* mercury at the Σ5 (210)[001] symmetric tilt grain boundary in fcc aluminum, substitutional at the most open Al site, one solute per 0.89 nm²: r2SCAN meta-GGA (remark: this method missed its lab check) solute segregation energy, referenced to a substitutional site in bulk Al (negative values favour segregation) -0.59 eV